formula  space group  functional  remark  result
Al₈Sb₃As₃Bi₂  Fmm2  PW91  doubtful: it includes the strain energy of another functional's geometry  energy of mixing ΔE_mix (reference states: Al₄Sb₃Bi and Al₄As₃Bi, both in space group P-4m2) 15.59 meV atom⁻¹
LaBi₂GaBr₃  P4/mmm  DFT (PBE)  doubtful: the cell and its end members may not have kept one structure  energy of mixing ΔE_mix (reference states: La₃GaBr₃ and Bi₃GaBr₃, both in space group Pm-3m) -4.823 meV atom⁻¹